| crystal | space group | theory | result | experimental value |
|---|---|---|---|---|
| V2SiO6 | P21/c | r²SCAN+U | formation energy -2.65 eV per atom | - |
| hematite (iron(III) oxide) | - | DFT-HSE06 | magnetic moment 0.00 μB per atom | saturation moment per atom 0.002 μB (α (hematite), in a saturating field, along perpendicular to [111], weak ferromagnetic moment of canted antiferromagnet) |
| perovskite gadolinium manganite | - | r²SCAN+U | density 7.41 g/cm³; energy above competing phases -40 meV/atom | - |
| NiRh4Bi5 | C2/c | r²SCAN+rVV10 | density 12.30 g/cm³; energy above competing phases 33 meV/atom; cohesive energy 4.25 eV/atom; states at Fermi level 0.61 per eV per atom | - |